First-principles data

With B2GP-PLYP-D3(BJ)//ωB97X-D3(BJ), we obtain for the CF + Cl⁺ + 2e⁻ channel in the electron ionization of gas-phase CFCl (remark: this method's mean absolute error is over its lab check's limit) a thermochemical reaction threshold ΔE(0 K) of 16.17 eV. With r2SCAN+rVV10, we obtain for the etch step *Ga + *OH + HCl(g) + H2O(g) → *Ga-Cl + H2O(g) + H2O(g) (HCl turning OH into H2O, with H2O as the proton's relay) on GaN(10-10) with all top-layer Ga and N atoms singly terminated by OH and H, respectively (0.99 nm² slab model) (remark: not checked against measurements) an E_coads (both molecules before reaction, negative when bound) of -1.14 eV, a ΔE_rxn with reactants and products at infinite separation of -0.58 eV, an energy of reaction from infinitely separated reactants to surface-bound products prior to desorption of -1.52 eV and an energy cost of releasing both volatile products from the surface into the gas phase of 0.95 eV.